Simulation summary

HSE06 run on orthorhombic ZnSiN2 finished: onset energy of strong light absorption (abs. coeff. 10/μm) = 6.210 eV, spectral reflectance at 589 nm = 12.31 %, refractive index n (λ = 589 nm) = 2.081, extinction coefficient at 589 nm = 0.000, refractive index n (λ = 193 nm) = 2.703, extinction coefficient at 193 nm = 0.207 [measured: ZnSiN2 (Pna21): refractive index = 2.179 (film, at 676.4 nm, in the basal plane, TE min guided mode, assumed to be n_x)]
r2SCAN+D3(BJ) run on trigonal PoBiBr (space group P3m1, #156), under uniaxial strain of +3% in the [11-20] direction, other dimensions fixed finished: onset energy of strong light absorption (abs. coeff. 10/μm) = 1.869 eV, spectral reflectance at 589 nm = 41.17 %, refractive index n (λ = 589 nm) = 4.442, extinction coefficient at 589 nm = 0.766, refractive index n (λ = 193 nm) = 0.619, extinction coefficient at 193 nm = 1.172